Task: estimate the one-shot HSE06 on r²SCAN+rVV10 orbitals and geometries result for a free-standing brookite TiO2 nanosheet with (100) faces and 6 cation layers (indexed on a 9.2 × 5.4 × 5.1 Å cell, with 1 × (O added as a peroxide) on each face per 28 Å² cell) (remark: not checked against measurements; one-shot gaps come out too wide in this compound; the k-mesh can miss a band edge).
Answer: depth of the conduction band minimum below the vacuum level, averaged over both faces 4.58 eV and computed bandgap (counting any surface states) 4.3 eV

Task: estimate the one-shot HSE06 on r²SCAN+rVV10 orbitals and geometries result for a free-standing (-111) film of 5 cation layers cut from monoclinic (P21/c) Hf0.5Zr0.5O2 (Hf and Zr in alternate planes, with 3 NH3 taken up on each face per 44 Å² cell) (remark: not checked against measurements; sensitive to the arrangement of H; the k-mesh can miss a band edge).
Answer: electron affinity (EA) from the bulk conduction band minimum, higher-vacuum-level face -0.15 eV and electron affinity χ of the lower-E_vac face, referenced to the bulk conduction band minimum -0.18 eV

Q: What does one-shot HSE06 on r²SCAN+rVV10 orbitals and geometries give for an isolated slab with 3 metal-atom layers built from bulk ferroelectric Pca21 HfO2 in the (111) orientation (polar axis c, with 4 H2O taken up on each face and 1 × (H⁺ taken off on the positive face and H⁺ added on the negative face) per 45 Å² cell) (remark: not checked against measurements; some molecules are loosely bound and turn easily; sensitive to the arrangement of H; the k-mesh can miss a band edge)?
A: The E_ea relative to the bulk conduction-band edge (positively polarised face) is 0.71 eV and the electron affinity χ of the negatively poled surface, referenced to the bulk conduction band minimum is -0.16 eV.

Q: What does one-shot HSE06 on r²SCAN+rVV10 orbitals and geometries give for a free-standing (001) film of 13 cation layers cut from rutile (P42/mnm) GeO2 (bare) (remark: not checked against measurements; the k-mesh can miss a band edge)?
A: The χ (bulk CBM, two-surface average) is 4.35 eV.

Q: What does one-shot HSE06 on r²SCAN+rVV10 orbitals and geometries give for an isolated slab with 6 metal-atom layers built from bulk ferroelectric Pca21 ZrO2 in the (001) orientation (polar axis c, at +3% biaxial strain, with 1 × (OH⁻ added on the positive face and H⁺ added on the negative face) per 28 Å² cell) (remark: not checked against measurements; sensitive to the arrangement of H; the k-mesh can miss a band edge)?
A: The E_ea relative to the bulk conduction-band edge (positively polarised face) is 1.92 eV and the electron affinity χ of the negatively poled surface, referenced to the bulk conduction band minimum is 1.43 eV.

Task: estimate the r²SCAN+rVV10 result for a freestanding (001)-oriented film of θ-phase Al2O3 (C2/m, 6 cation layers thick) (indexed on a 11.8 × 2.9 × 5.6 Å cell, 2×1 cell, with 2 × (O replaced by 2 F) on each face per 34 Å² cell) (remark: not checked against measurements; the k-mesh can miss a band edge).
Answer: χ (bulk CBM, two-surface average) 4.59 eV